First-principles data

## orthorhombic In4SnPb3 in C222, #21
HISS results
D(E) averaged from about 0.4 eV below to about 0.4 eV above EF: 0.425 states/eV per atom
E_mix (ref. InSn and InPb, both I41/amd): 2.300 meV/atom

## TaNS in C2/m
DFT (PBEsol) results
remark: doubtful: it relaxed to a cell whose proportions differ from the given one's by over 8%
lowest optical-branch frequency at the BZ center (negative for an imaginary mode): 38.47 1/cm
mean electronic dielectric constant ε∞: 9.182
mean long-wavelength refractive index: 3.030

## monoclinic InGaBSb3 in Cm, #8
r2SCAN meta-GGA results
volume per atom: 26.7 Å^3/atom

## orthorhombic Ge2Sn2Si3C in Amm2, #38
HSE06 hybrid DFT results
volume per atom: 21.4 Å^3/atom

## TiTa2CN2 in P3m1
HSE06 hybrid DFT results
calculated band gap Eg: 0.00 eV

## tetragonal Ga6AlAs7 in I-4m2, #119
DFT (PBEsol) results
lowest optical-branch frequency at the BZ center (negative for an imaginary mode): 46.63 1/cm
directionally averaged lattice thermal conductivity κL at 300 K: 26.56 W/(m K)
lattice thermal conductivity perpendicular to the c axis at 300 K: 30.47 W/(m K)
Tr(κL)/3 at 300 K with zero isotopic mass variance: 26.94 W/(m K)

## rhombohedral NbIr3Si4 in R3, #146
MACE-MPA-0 (machine-learned potential) results
elastic stiffness c44: 68.42 GPa
ν_VRH: 0.342
aggregate compressional wave velocity VP: 5.154 km s⁻¹
shear sound speed (polycrystalline): 2.525 km s⁻¹
θD^el: 351.7 K

## hexagonal Rh3Sb in P6_3/mmc, #194
DFT (PBEsol) results
ΔHf: -0.22 eV per atom